| formula | symmetry | method | remark | result |
|---|---|---|---|---|
| VCuAl | P4/nmm | PBEsol | - | volume per atom 13.1 Å³ per atom |
| TiPtCu4 | F-43m | r²SCAN | without LO-TO splitting | highest-frequency Γ mode without LO–TO splitting 385 cm-1 |